Compound, Symmetry, Case, Method, Remark, Result
rock-salt SrPo, -, "(0 0 1) surface, 10.1 Å film", revTPSS, -, EA 2.56 eV
zinc-blende BePo, -, "(1 1 0) surface, 12.3 Å film", HISS+SOC, -, theoretical band gap Eg 1.54 eV
NiI3, R-3, "sheet, 1 layer", rVV10, -, magnetic moment 0.25 μ_B/atom
ZrTi5, P-62m, "(10-10) surface, 13.3 Å film", r²SCAN, -, work function Φ 3.22 eV
Zn₂Cd₂Se₃Te, C2, "substitutional Bi on the Te site, 1 in 4", r²SCAN+rVV10, -, substitutional energy 2.26 eV
SnHf₅Sb₂, I4/mcm, -, r²SCAN+SOC, doubtful: it includes the strain energy of another functional's geometry, formation energy from the elements -0.51 eV per atom
Ti₆NO, P3̄1c, "neutral B at an interstitial site, 64-atom cell, from the pure elements", HSE06, doubtful: it includes the strain energy of another functional's geometry, defect formation energy -0.78 eV
Ni₅Pt₄Ir, P4/mmm, "(1 1 0) surface, 7.6 Å film", r²SCAN, -, density of states within about 0.2 eV of the Fermi energy 1.005 states/eV per atom; spin polarisation near the Fermi level -41.63 %; maximum site-projected spin moment 1.137 μB